[DFT (PBEsol)] alpha-cristobalite SiO2 (101) surface carrying 4.9 × 10¹⁴ single silanols/cm², band of the umbrella of CH3 bonded to Si (3 modes per cell) at the reacting site after the step Hf-O-H* + SiMe3(NMe2) → Hf-O-SiMe3* + HNMe2 (earlier: HfCl4 binds at O-H and loses Cl as HCl, then H2O replaces the grafted group's Cl with OH, releasing HCl (three times)), computational cell 1.6 nm² in area (remark: such values missed their lab check in r2SCAN+rVV10; another conformer than in r2SCAN+rVV10; the product may have lower forms): intensity-weighted mean harmonic frequency = 1210 cm-1